{"formula": "Se vacancy with added 2 H near the interface of amorphous HfO2 on monolayer WSe2", "case": "d = 1.6 Å from interface 1 into ML WSe₂", "xc": "TASK", "remark": "one site in one model; the same calculation in HSE06 missed its lab check", "thermodynamic charge transition level ε(+2/+1) relative to the valence band maximum of monolayer WSe₂ [eV]": 0.35, "thermodynamic charge transition level ε(+1/0) relative to the valence band maximum of monolayer WSe₂ [eV]": 0.37, "thermodynamic charge transition level ε(0/-1) relative to the valence band maximum of monolayer WSe₂ [eV]": 1.12}